First-principles data

r2SCAN (our DFT code, on VASP's structure, k points: 3) gives the a-Ti$_{0.50}$Si$_{0.50}$/Si contact with Si-site As in the film (wide sample #5, site #11, neighbors 4 × Ti, 3 × Si) an impurity segregation energy from the bulk of -0.38 eV and a change in n-type Schottky barrier height of 0.006 eV.

HSE06+SOC predicts that B substituting for Si in plane 3 (site 2, 4 Si neighbors) at the a-Ti$_{0.50}$Si$_{0.50}$/Si interface, sample 1 has an impurity segregation energy from the bulk of -1.03 eV and a change in n-type Schottky barrier height of 0.326 eV.